First-principles data

According to r2SCAN, InZr4N2 [Cmcm] has a density of 7.27 g/cm³, an energy above competing phases of 87 meV/atom, a cohesive energy of 6.19 eV/atom and a states at Fermi level of 0.36 per eV per atom. At the the study of adsorption in HSE06 (starting from r2SCAN's structures) level, the (110) surface of BeSiP2 [I-42d] shows an adsorption energy of O by HSE06 of 0.10 eV, an adsorption energy of S by HSE06 of -0.12 eV and an adsorption energy of O less that of S by HSE06 of 0.22 eV. At the r2SCAN level, the (112) surface of PtGd2 [Pnma] shows a surface energy of 1.05 J/m2. At the band alignment in G0W0 (on r2SCAN's bands) level, the (110) surface of LiSi2N3 [Cmc2_1] shows an ionisation energy by G0W0 of 7.13 eV and an electron affinity by G0W0 at the most stable face of -0.30 eV. According to r2SCAN+rVV10, IrCs4O4 [C2/m] has a density of 6.07 g/cm³, an energy above competing phases of -74 meV/atom and a cohesive energy of 3.84 eV/atom. At the r2SCAN level, the (21-31) surface of lanthanum disilicide [P6/mmm] shows a surface energy of 0.78 J/m2. At the r2SCAN+rVV10 level, ordered Hg0.25Cd0.75Te [P-43m] shows a density of 6.28 g/cm³, an energy above competing phases of 4 meV/atom and a cohesive energy of 2.25 eV/atom. According to r2SCAN, Bi2LuO4Cl [P4/mmm] has a shear modulus of 43 GPa and a Young's modulus of 110 GPa. According to r2SCAN, the (131) surface of Mn3Mo3B4 [Amm2] has a surface energy of 3.02 J/m2. According to r2SCAN, CdAuSr [Pnma] has a shear modulus of 19 GPa and a Young's modulus of 51 GPa. According to r2SCAN, a neutral O vacancy defect (VO) in AlMg30CuO32 [P4/mmm] has a change of the net moment by a vacancy of 0.00 μB. At the r2SCAN level, FePrGe3 [I4mm] (remark: 4f moments left out) shows a net magnetic moment of 0.21 μB/atom.